First-principles data

Li2CuF5 [C2/c] was studied in hybrid DFT (HSE06), where its computed Eg^dir equals 3.78 eV. Within DFT (r2SCAN), La3MgAl [Cmcm] is found to have an E_form of -0.21 eV per atom. Within DFT (r2SCAN), MgHfPdCu [F-43m] is found to have a shortest Hf–Pd distance of 2.77 Å, a shortest Mg–Cu distance of 2.77 Å and a shortest Mg–Pd distance of 2.77 Å. Ca3Ag11 [Immm] was studied in DFT (r2SCAN), where its Im ε_inter at ħω = 3 eV equals 2.5 and its Im ε_inter at ħω = 5 eV equals 4.0. La3Si3Cl2 [C2/m] was studied in r2SCAN+rVV10, where its cell volume per atom equals 25.2 Å³ per atom. PbYF5 [C2/c] was studied in DFT (r2SCAN), where its effective hole mass 18° away from the [10−1] direction equals 2.4 m_e, its b-axis hole effective mass equals 5.8 m_e and its effective hole mass 2° away from the [101] direction equals 6.4 m_e. Na4Ce3TbS8 [R-3m] was studied in DFT (r2SCAN), where its depth of the other spin channel's band edge below the valence band maximum equals 2.04 eV and its spin splitting between the conduction band edges equals 0.14 eV. Within r2SCAN+rVV10, Na6Si2Se7 [C2/c] is found to have a me* (5° from c*) of 0.32 m_e and an electron mass transverse to that direction of 0.30 m_e. Sc3PdZn2 [P-3m1] was studied in DFT (r2SCAN), where its principal EFG component Vzz at the Pd site equals -0.09 ×10²¹ V/m², its asymmetry parameter η of the Pd EFG tensor equals 0.00, its magnitude of the Pd quadrupole coupling constant equals 1.48 MHz, its highest nuclear quadrupole resonance frequency of palladium equals 0.443 MHz, its principal EFG component Vzz at the Zn site equals -0.09 ×10²¹ V/m² and its asymmetry parameter η of the Zn EFG tensor equals 0.00. Within r2SCAN+rVV10, Ni(O2)2(SO4)2 [P-1] is found to have a principal EFG component Vzz at the Ni site of -3.89 ×10²¹ V/m², an asymmetry parameter η of the Ni EFG tensor of 0.84, a magnitude of the Ni quadrupole coupling constant of 15.2 MHz, a highest nuclear quadrupole resonance frequency of nickel of 8.45 MHz, a principal EFG component Vzz at the S site of -4.70 ×10²¹ V/m² and an asymmetry parameter η of the S EFG tensor of 0.13. Within DFT (r2SCAN), Cu3V2O9(O2) [C2/m] is found to have a Cu 3d PDOS per atom integrated over occupied states of 9.0, a centroid of the occupied Cu 3d PDOS (E_VBM = 0) of -3.12 eV, a V 3d PDOS per atom integrated over occupied states of 2.9, a centroid of the occupied V 3d PDOS (E_VBM = 0) of -3.97 eV, an O 2p PDOS per atom integrated over occupied states of 4.6 and a centroid of the occupied O 2p PDOS (E_VBM = 0) of -3.71 eV. Within r2SCAN+rVV10, C8H12NO5PS2 [P21/m] is found to have an effective mass of holes in the a direction of 5.8 m_e and a b-axis hole effective mass of 9.3 m_e.